wurtzite GaN [P63mc], Mn on Ga's site next to Sc on Ga's site, charge -1, spin 5/2, about Cs symmetry, nucleus: Ga with 4 N at 1.90 to 1.96 Å, 3.19 Å from the atom with the most spin, mean of 2 alike by r2SCAN on HSE06 geometries (remark: the isotropic part lacks core polarization; in a test radical the isotropic part was over 25% off the all-electron value) → isotropic hyperfine parameter a(⁶⁹Ga) 10.9 MHz, ⁶⁹Ga anisotropic hyperfine parameter b (A∥ = a + 2b) 0.55 MHz
monoclinic gallium(III) oxide, carbon on the oxygen site complexed with lithium on the gallium site, charge +1, spin 1/2, on the Ga site with 6 O at a mean 2.00 Å and the O site with 4 Ga at a mean 2.01 Å, about Cs symmetry, nucleus: Ga with 5 O at 1.91 to 2.00 Å, 3.41 Å from the atom with the most spin, mean of 2 alike by HSE06 (remark: this charge is never the stable one; the isotropic part lacks core polarization) → isotropic hyperfine parameter a(⁶⁹Ga) 20.9 MHz, ⁶⁹Ga anisotropic hyperfine parameter b (A∥ = a + 2b) 1.53 MHz